With GGA-PBEsol, we obtain for NbMoB [Cmcm] an incompressibility of 275 GPa.
Calculations on La3AlGe [Pmc21] with r²SCAN yield an incompressibility of 48 GPa.
With r2SCAN+U, we obtain for BaNd2CoO5 [Immm] an incompressibility of 130 GPa.
Calculations on Hg8Cd15NbSe16S8 [P1] with r2SCAN+rVV10 yield an incompressibility of 55 GPa.
With GGA-PBEsol, we obtain for HfAu2 [I4/mmm] an incompressibility of 177 GPa.
Calculations on KBiSe2 [R-3m] with r²SCAN yield an incompressibility of 36 GPa.
With GGA-PBEsol, we obtain for Sc5TaN6 [C2/m] an incompressibility of 237 GPa.
With r2SCAN+rVV10, we obtain for Sr2Rh3Zn [R-3m] an incompressibility of 104 GPa.
Calculations on TiAs4O12 [Pbcn] with r²SCAN yield an incompressibility of 19 GPa.
Calculations on Ag2TeBr6 [R-3] with r2SCAN+D4 yield an incompressibility of 16 GPa.
Calculations on Zr4BN2 [C2/m] with r2SCAN+rVV10 yield an incompressibility of 175 GPa.
Calculations on TaGa2 [P6_3/mmc] with r²SCAN yield an incompressibility of 157 GPa.
Calculations on Sn2SeS [Pmc2_1] with r2SCAN+rVV10 yield an incompressibility of 32 GPa.
Calculations on Hf4AlN2 [Cmcm] with r²SCAN yield an incompressibility of 185 GPa.
With r²SCAN, we obtain for LaO(O2) [Cmcm] an incompressibility of 98 GPa.
With r²SCAN, we obtain for Ti3Ni4Ga2 [R-3m] an incompressibility of 158 GPa.
Calculations on GdBiBr6 [C2] with r2SCAN+rVV10 yield an incompressibility of 12 GPa.
Calculations on AgCu8B8C31N32 [Cm] with r²SCAN yield an incompressibility of 55 GPa.
Calculations on YMg3Ni [P2_1/m] with r2SCAN+rVV10 yield an incompressibility of 54 GPa.
With r2SCAN+rVV10, we obtain for Cs2NaCrF6 [R-3m] an incompressibility of 44 GPa.
With r²SCAN, we obtain for Ti4NiC2 [Cmcm] an incompressibility of 195 GPa.
With r²SCAN, we obtain for K2Cd(SeO4)2·2H2O [P-1] an incompressibility of 34 GPa.
Calculations on Zr4InGe7 [I-4m2] with r²SCAN yield an incompressibility of 115 GPa.
With r²SCAN, we obtain for TbPt2Al [P6_3/mmc] an incompressibility of 139 GPa.
Calculations on BiNb15N20 [Cm] with r²SCAN yield an incompressibility of 249 GPa.
Calculations on MnFeGa2 [P4/mmm] with r²SCAN yield an incompressibility of 122 GPa.
Calculations on Nb2PdSe6 [C2/m] with GGA-PBEsol yield an incompressibility of 33 GPa.
Calculations on Sr2Cu2HfSe5 [C2/m] with r2SCAN+rVV10 yield an incompressibility of 56 GPa.
Calculations on ScGe2 [Cmcm] with r²SCAN yield an incompressibility of 86 GPa.
Calculations on Sc35CuSb18P18 [P3m1] with r²SCAN yield an incompressibility of 82 GPa.
Calculations on BaCr(PO4)2 [C2/m] with r2SCAN+U yield an incompressibility of 74 GPa.
With r2SCAN+D4, we obtain for Th2GeI2 [R-3m] an incompressibility of 26 GPa.